Calculated properties

gas-phase ion-pair formation e⁻ + SnMe(OMe)2 → SnMe(OMe)⁻ + OCH3⁺ (rearranged) + e⁻ by CCSD(T)//ωB97X-D3(BJ) (remark: not checked against measurements) -> thermochemical onset at 0 K 8.32 eV
gas-phase dissociative electron attachment e⁻ + GaH2(hmds) → GaH(hmds) + H⁻, hmds: bis(trimethylsilyl)amido by PBE0-D3(BJ)//ωB97X-D3(BJ) (remark: not checked against measurements) -> thermochemical onset at 0 K 2.65 eV
the gas-phase dissociative ionization e⁻ + HfCl4(OH2) → HfCl4⁺ + H2O + 2 e⁻ by CCSD(T)//ωB97X-D3(BJ) (remark: not checked against measurements) -> thermochemical onset at 0 K 12.14 eV
gas-phase dissociative electron attachment e⁻ + TiEt4 → TiEt3 + C2H5⁻ by r2SCAN-D4//ωB97X-D3(BJ) (remark: not checked against measurements) -> thermochemical onset at 0 K 2.92 eV